Calculated properties

## Na2MgCl4 [Pbam]
HSE06 hybrid DFT results
calculated band-gap energy: 6.48 eV

## MgCa₄S₅ [I4/m]
DD-r2SCANH results
calculated band-gap energy: 4.29 eV

## Ho4HgS2 [Cmcm]
HSE06 hybrid DFT results
remark: 4f levels left out
calculated band-gap energy: 0.00 eV

## Nb₃Mg₂Tl₃O₁₄ [R-3m]
HSE06 hybrid DFT results
calculated band-gap energy: 1.93 eV

## BiTeOF7 [P-1]
HSE06 hybrid DFT results
calculated band-gap energy: 5.24 eV

## Mg₂BaN₂ [P-3m1]
HSE06 with spin-orbit coupling results
calculated band-gap energy: 1.92 eV

## MgNd₂GeO₆ [P2₁/c]
HSE06 hybrid DFT results
remark: 4f levels left out
calculated band-gap energy: 6.60 eV

## silver orthovanadate [I-42m]
r2SCAN meta-GGA results
calculated band-gap energy: 0.86 eV